DFT results

According to r2SCAN, Ag$_{2}$Te$_{2}$Se (C2/m, monoclinic) has a lattice constant a of 7.263 Å, a unit-cell parameter b of 4.157 Å, a lattice constant c of 9.072 Å, a crystal density of 6.931 g/cc, an average nearest-neighbor distance of 2.762 Å and a conventional unit cell angle β of 105.9 degrees.

At the HSE06+D3 level, Hf$_{4}$SnS$_{7}$Se$_{3}$ (P3m1, trigonal) (uniaxially strained by +1.6% along [11-20]) shows a cell volume per atom of 24.0 Å^3/atom.

At the PBEsol level, TmMn$_{2}$Ge$_{2}$ (I4/mmm, tetragonal) shows a cell volume per atom of 16.1 Å^3/atom.

At the r2SCAN level, Mg4Pt2Ag (R-3m) (-1.6% biaxial strain in the (0001) plane) shows a density of states within about 0.2 eV of the Fermi energy of 0.346 states/eV per atom, an energy difference ΔE with respect to the unstrained lattice of 4.843 meV atom⁻¹ and an average in-plane normal stress (+ tensile, − compressive) of -2.580 GPa.